Calculated properties

DFT (PBEsol) predicts that a neutral Pb vacancy in BaPbO3 (Imma) (30-atom cell, from the pure elements) has a formation energy of 8.1 eV. DFT (PBEsol) predicts that neutral O in an interstitial position in marcasite iron ditelluride (24-atom cell, Te-rich) has a formation energy of 0.2 eV. PET-OMAD-S (machine-learned potential) predicts that monoclinic tantalum tungsten sulfide (TaWS4) (Cm) (remark: doubtful: it includes the strain energy of another functional's geometry) has a formation energy of -1.0 eV per atom. DFT (PBEsol) predicts that the (10-10) surface of Ti4Al2CN (P-3m1) (13.1 Å film) has a work function of 3.2 eV. DFT (PBEsol) predicts that a (110) slab of orthorhombic ordered CuIn0.5Al1.5 (Fmm2) (4.3 Å film) has a surface energy of 1.1 J/m². PET-OMAD-S (machine-learned potential) predicts that a (11-20) slab of trigonal indium gallium phosphide (In2GaP3) (P3m1) (8.1 Å film) has a surface energy of 0.7 J/m². hybrid DFT (HSE06) predicts that the (010) surface of InAl4P3As2 (Cm) (4.0 Å film) has an electron affinity of 3.4 eV. DFT (PBE) gives the (001) surface of InGaAlN3 (P21) (4.9 Å film) an electron affinity of 4.4 eV. DFT (PBEsol) predicts that a (110) slab of B1 yttrium(III) nitride (15.6 Å film) (remark: doubtful: it includes the strain energy of another functional's geometry) has a surface energy of 2.3 J/m². DFT (r2SCAN) predicts that the (110) surface of Ti2CN (P4/mmm) (10.7 Å film) has a work function of 3.4 eV. PW91 gives a neutral vacancy on the Si sublattice in C40 chromium disilicide (27-atom cell) (remark: doubtful: the moment doesn't fit the electron count, so bands are partly filled on this k-mesh) a computed gap between filled and empty levels of 0.000 eV. PET-OMat-S (machine-learned potential) predicts that orthorhombic ordered In0.5Ga0.25Al0.25Sb (Pmm2) has a bulk modulus of 41 GPa. DFT (r2SCAN) gives a (11-20)-oriented film of ordered Ga0.5Al0.5P0.5Sb0.5 (about 8 Å thick (on the ordered crystal's own axes), with Bi for the outermost Sb) an ionization potential of 5.0 eV. DFT (PBE) predicts that a (010) slab of orthorhombic CoNiGeSi (Pmn2_1) (15.9 Å film) has a surface energy of 2.1 J/m². DFT (r2SCAN) predicts that a neutral Ge-on-Pb antisite in trigonal PbSi2Ge3 (P3m1) (24-atom cell, from the pure elements) (remark: doubtful: it includes the strain energy of another functional's geometry) has a formation energy of -0.6 eV. rev-vdW-DF2 gives substitutional Cr on the Nb site in trigonal tin niobium sulfide (SnNbS4) (P3m1) (1 in 4) a lattice constant a of 3.532 Å, a lattice constant c of 11.76 Å, a mean distance from the doped site to its 6 nearest neighbours of 2.445 Å and a change in volume per atom of -0.161 %.